Simulation summary

formula & case & method & remark & result \\
\hline
bare β-Si3N4(10-10) & etch step HBr(g) → Br (on 1 Si) + H (on 1 N) (HBr splitting its H-Br bond, starting over Si and N), 1.32 nm² cell & transition-state theory on HSE06-D3(BJ)//r2SCAN+rVV10 & not checked against measurements & log₁₀ of the surface reaction rate constant k (s⁻¹) from the adsorbed state at 25 °C 8.4; log₁₀ of the surface reaction rate constant k (s⁻¹) from the adsorbed state at 250 °C 10.1; log₁₀ of the surface reaction rate constant k (s⁻¹) from the adsorbed state at 600 °C 11.1 \\
Gd/F co-substituted polar orthorhombic ZrO₂, Gd at 3.12% of the cation sublattice and F at 1.56% of the anion sublattice & 0 GPa, Zr₃₁GdO₆₃F quasirandom supercell, single configuration & hybrid DFT (HSE06) & - & mean static dielectric constant at fixed strain 24.7; static relative permittivity ε_r along the long axis a at constant strain 20.9; static dielectric constant along b at fixed strain 26.6; static dielectric constant along the polar c axis at fixed strain 26.6 \\